Simulation summary

An O atom (bonded to 1 In, 1 Ga and 1 Zn; 2.83 Å from the defect) at an O vacancy holding one H (charge +1; as H on metal; the missing O was bonded to 2 Ga and 1 Zn; nearest metals Ga at 1.7 Å, Ga at 1.8 Å, Zn at 3.4 Å, Ga at 3.9 Å and In at 3.9 Å) in amorphous InGaZnO4 of low density (5.24 g/cm³) was studied in r2SCAN (remark: such values missed their lab check; a learned potential made the glass), where its nuclear quadrupole coupling constant C_Q of ¹⁷O equals 5.40 MHz and its asymmetry parameter of the nuclear quadrupole interaction equals 0.50.